First-principles data

Crystal	Symmetry	Case	Functional	Result
intermetallic HfIrCu	Cmcm	ε_biax = +1.6% in the (010) plane	PET-OMat-S (machine-learned potential)	softest optical mode frequency at q = 0 (negative if unstable) 82.51 cm^-1
KTl2InBr4 (potassium thallium indium bromide)	P2/m	-	DFT (PBEsol)	softest optical mode frequency at q = 0 (negative if unstable) 19.94 cm^-1; ⟨ε∞⟩ 4.871; directionally averaged long-wavelength refractive index 2.207
TaVIr2O8	Immm	-	DFT (r2SCAN)	softest optical mode frequency at q = 0 (negative if unstable) 71.81 cm^-1
CdBe4Te5 (cadmium beryllium telluride)	I-4m2	-	DFT (r2SCAN)	softest optical mode frequency at q = 0 (negative if unstable) 40.91 cm^-1